[HSE06+D3(BJ)] orthorhombic indium gallium telluride (InGaTe3) (space group Cmc2_1): volume per atom = 30.3 Å3/atom
[r2SCAN] hexagonal titanium tungsten nitride (Ti2W3N5) (space group P-6m2): DOS within ~0.2 eV of E_F = 0.276 states/eV per atom
[r2SCAN] rhombohedral SnCuAsTe (space group R3m): DOS within ~0.2 eV of E_F = 0.192 states/eV per atom, mean Fermi speed = 4.320 10⁵ m/s
[r2SCAN+D4] monoclinic AuAgSr2PSb (space group Cm) (remark: doubtful): DOS within ~0.4 eV of E_F = 0.103 states/eV per atom
[r2SCAN] tetragonal rubidium fluoride (RbF2) (space group I4/mmm), at the lattice parameters of CsF2: average nearest-neighbor distance ⟨d_NN⟩ = 2.197 angstrom, mean distance d_avg of the 2 nearest atoms from the Rb site = 2.669 angstrom
[r2SCAN+D3(BJ)] monoclinic indium aluminum gallium nitride (InAl3Ga2N6) (space group Cm), -3% (001) biaxial strain: calculated band gap = 3.09 eV
[r2SCAN] RuAl5 (space group I4/mcm), on the lattice of CoAl5: average nearest-neighbor distance ⟨d_NN⟩ = 2.498 angstrom, mean distance d_avg of the 10 nearest atoms from the Ru site = 2.525 angstrom
[TASK] rhombohedral calcium indium titanium oxide (CaIn2TiO6) (space group R3): average electron effective mass = 2.77 m_e
[r2SCAN] orthorhombic zinc yttrium nitride (ZnY3N) (space group Pmmm): calculated band gap = 0.00 eV
[r2SCAN] orthorhombic NiCu5Sn2 intermetallic (space group Amm2): bulk resistivity at room temperature = 9.4 μΩ cm
[r2SCAN+D3(BJ)] C4F12P2 (space group P-1), at 1.5 GPa (remark: doubtful): volume per atom = 12.1 Å3/atom
[r2SCAN-L] trigonal V2Os intermetallic (space group P-3m1), at the lattice parameters of Nb2Os: DOS within ~0.2 eV of E_F = 0.725 states/eV per atom